Simulation summary

* hexagonal BaO [#194]: GLLB-SC computed band gap 5.2 eV; vs observed: BaO (phase not stated): band gap = 3.98 eV (2 K, direct, at X)
* monoclinic Mg2Zn4TeSSe4 [#12], keeping the Mg2Cd4TeSSe4 lattice: GGA-PBEsol computed band gap 0.0 eV